First-principles data

PBE0-D3(BJ) run on the gas-phase reaction TiI3 → TiI2 + I finished: length of the Ti-I bond to the dissociating ligand before dissociation = 2.552 Å, sum of Wiberg-Mayer bond orders to the leaving ligand = 1.07, relaxed force constant of the breaking bond = 167 N/m, Bader charge of the leaving ligand in the reactant = -0.53 e, electronic dissociation energy with fragments kept at their geometries in the reactant = 326 kJ/mol
PBE0-D3(BJ) run on gas-phase reaction Ti(MeCp)I3 → Ti(MeCp)I2 + I finished: length of the Ti-I bond to the dissociating ligand before dissociation = 2.597 Å, sum of Wiberg-Mayer bond orders to the leaving ligand = 1.02, relaxed force constant of the breaking bond = 138 N/m, Bader charge of the leaving ligand in the reactant = -0.49 e, electronic dissociation energy with fragments kept at their geometries in the reactant = 280 kJ/mol